Simulation summary

Task: estimate the r2SCAN+rVV10 result for Ta$_2$NbSi$_6$ (C222, orthorhombic) (remark: doubtful: it includes the strain energy of another functional's geometry).
Answer: enthalpy of mixing ΔH$_{mix}$ from the P6222 end members TaSi$_2$ and NbSi$_2$ -1.223 meV per atom